TaV2TiO8 (Pm)
functional: SCAN
remark: doubtful: it includes the strain energy of another functional's geometry
enthalpy of formation: -3.01 eV per atom

Au4ZrHf (C2/m)
functional: PBEsol
enthalpy of formation: -0.64 eV per atom

GaInSeTe (P3m1)
functional: PBE+D3(BJ)
enthalpy of formation: -0.38 eV per atom

Cs2SnI6 (Fm-3m)
functional: PBE+D3
remark: doubtful: it includes the strain energy of another functional's geometry
enthalpy of formation: -1.26 eV per atom

1T-palladium ditelluride
functional: PBE
enthalpy of formation: -0.33 eV per atom
experiment: formation enthalpy -75.75 kJ/mol (298.15 K, solution calorimetry)

GeSn3O8 (Pmmm)
functional: PW91
remark: doubtful: it includes the strain energy of another functional's geometry
enthalpy of formation: -1.62 eV per atom

AlGa5Ru6 (Pmmm)
functional: revPBE
remark: doubtful: it includes the strain energy of another functional's geometry
enthalpy of formation: -0.34 eV per atom

SrCaTi2O6 (I-42m)
functional: PBE
remark: doubtful: it includes the strain energy of another functional's geometry
enthalpy of formation: -3.13 eV per atom